Calculated properties

Calculations on one HF molecule in hydrogenated amorphous carbon (a-C:H) with 36% H (modelled as C96H54) (at one cell's bottleneck, in a ring of 21 C atoms, centred 1.37 Å from the nearest atom of the undisturbed glass, closest contact H to H 1.56 Å) with transition-state theory on r²SCAN+rVV10 (remark: not checked against measurements; the glass is a bond-switching model; may hold only below about 10^2 Pa; uncertain by an order of magnitude or more; a real film may be far more permeable) yield a log_10 of the 25 °C dilute-gas permeability through that cell, expressed in mol s⁻¹ m⁻¹ Pa⁻¹ of -24.5. With transition-state theory on r²SCAN+rVV10, we obtain for one Ne atom in a-SiO2 after densification (at one cell's bottleneck, in a ring of 8 Si and 8 O atoms, centred 2 Å from the nearest atom of the undisturbed glass, closest contact Ne to O 2.31 Å) (remark: not checked against measurements; the glass is a bond-switching model; uncertain by an order of magnitude or more; a real film may be far more permeable) a log_10 of the 25 °C dilute-gas permeability through that cell, expressed in mol s⁻¹ m⁻¹ Pa⁻¹ of -22.3, a log_10 of the 200 °C dilute-gas permeability through that cell, expressed in mol s⁻¹ m⁻¹ Pa⁻¹ of -19.1, a log_10 of the 400 °C dilute-gas permeability through that cell, expressed in mol s⁻¹ m⁻¹ Pa⁻¹ of -17.6 and a log_10 of the 900 °C dilute-gas permeability through that cell, expressed in mol s⁻¹ m⁻¹ Pa⁻¹ of -15.9. Calculations on one Kr atom in non-crystalline silicon oxycarbide containing 9 atom % C but no H (simulation cell Si42C10O64) with transition-state theory on r²SCAN on r²SCAN+rVV10 geometries (remark: not checked against measurements; the glass is a bond-switching model; uncertain by an order of magnitude or more; a real film may be far more permeable) yield a log10 permeability in mol/(m s Pa) at 200 °C (dilute-gas limit, median of 5 cells) of -31.9, a log10 permeability in mol/(m s Pa) at 400 °C (dilute-gas limit, median of 5 cells) of -26.7 and a log10 permeability in mol/(m s Pa) at 900 °C (dilute-gas limit, median of 5 cells) of -21.3. With transition-state theory on rev-vdW-DF2 on r²SCAN+rVV10 geometries, we obtain for one HF molecule in amorphous SiBCN containing 8 atomic percent hydrogen (modeled as Si28B24N54C8H10) (remark: not checked against measurements; the glass is a bond-switching model; for the intact gas, which may also react with the glass; may be too low, as a cell with no path isn't counted; uncertain by an order of magnitude or more; a real film may be far more permeable; in some cells the gas reacts beyond the saddle) a log10 permeability in mol/(m s Pa) at 200 °C (dilute-gas limit, median of 3 cells) of -14.3 and a log10 permeability in mol/(m s Pa) at 400 °C (dilute-gas limit, median of 3 cells) of -14.4. Calculations on one CH4 molecule in organosilicate glass (SiCOH) with one methyl group to each Si (modelled as Si22C22O33H66) (at one cell's bottleneck, centred 1.79 Å from the nearest atom of the undisturbed glass, closest contact H to O 2.25 Å) with transition-state theory on r²SCAN+rVV10 (remark: not checked against measurements; the glass is a bond-switching model; one of the path's saddles is unconfirmed, so the barrier may be too low; a lower path may be missing; uncertain by an order of magnitude or more; a real film may be far more permeable) yield a log_10 of the 25 °C dilute-gas permeability through that cell, expressed in mol s⁻¹ m⁻¹ Pa⁻¹ of -21.0, a log_10 of the 200 °C dilute-gas permeability through that cell, expressed in mol s⁻¹ m⁻¹ Pa⁻¹ of -18.6 and a log_10 of the 400 °C dilute-gas permeability through that cell, expressed in mol s⁻¹ m⁻¹ Pa⁻¹ of -17.3. With transition-state theory on r²SCAN+rVV10, we obtain for one H2O molecule in a-SiCN:H with 39 at.% H (modeled as Si36N22C28H54) (at one cell's bottleneck, centred 1.24 Å from the nearest atom of the undisturbed glass, closest contact H to N 1.76 Å) (remark: not checked against measurements; the glass is a bond-switching model; may hold only below about 10^3 Pa; for the intact gas, which may also react with the glass; uncertain by an order of magnitude or more; a real film may be far more permeable) a log_10 of the 25 °C dilute-gas permeability through that cell, expressed in mol s⁻¹ m⁻¹ Pa⁻¹ of -30.0. With transition-state theory on rev-vdW-DF2 on r²SCAN+rVV10 geometries, we obtain for one He atom in amorphous organosilicate dielectric (SiCOH) averaging 0.33 methyl groups per silicon atom (simulated as Si30C10O55H30) (remark: not checked against measurements; the glass is a bond-switching model; uncertain by an order of magnitude or more; a real film may be far more permeable; in some cells the top is approximate, as no saddle converged, or what the saddle joins is unconfirmed) a log10 permeability in mol/(m s Pa) at 25 °C (dilute-gas limit, median of 5 cells) of -15.3, a log10 permeability in mol/(m s Pa) at 200 °C (dilute-gas limit, median of 5 cells) of -14.3 and a log10 permeability in mol/(m s Pa) at 400 °C (dilute-gas limit, median of 5 cells) of -13.8. Calculations on one H2 molecule in amorphous organosilica (SiCOH) with a quarter of its siloxane linkages replaced by Si-CH2-Si (represented by Si32C16O48H32) (at one cell's bottleneck, in a ring of 7 Si and 7 O atoms, centred 2.48 Å from the nearest atom of the undisturbed glass, closest contact H to O 2.25 Å) with transition-state theory on r²SCAN+rVV10 (remark: not checked against measurements; the glass is a bond-switching model; uncertain by an order of magnitude or more; a real film may be far more permeable) yield a log_10 of the 25 °C dilute-gas permeability through that cell, expressed in mol s⁻¹ m⁻¹ Pa⁻¹ of -16.2, a log_10 of the 200 °C dilute-gas permeability through that cell, expressed in mol s⁻¹ m⁻¹ Pa⁻¹ of -15.0 and a log_10 of the 400 °C dilute-gas permeability through that cell, expressed in mol s⁻¹ m⁻¹ Pa⁻¹ of -14.4.